Calculated properties

* BiSb3SeTe5 (Cm), biaxially strained by -2% in the (001) plane: r2SCAN+D3(BJ) E_strain 6.614 meV per atom, ⟨σ∥⟩ (tension positive) -1.666 GPa
* GeSi3 (R3m), +1.5% biaxial strain in the (0001) plane: PET-OMat-S (machine-learned potential) E_strain 5.567 meV per atom, ⟨σ∥⟩ (tension positive) 2.732 GPa
* In2SbAs (P-4m2), +1% biaxial strain in the (001) plane: DFT-LDA E_strain 1.115 meV per atom, ⟨σ∥⟩ (tension positive) 0.589 GPa
* Nb2Mo2CN3 (P2/m), uniaxially strained by +2% along [010]: SevenNet-0 (machine-learned potential) E_strain 2.302 meV per atom, applied uniaxial stress (σ > 0 for tension) 3.390 GPa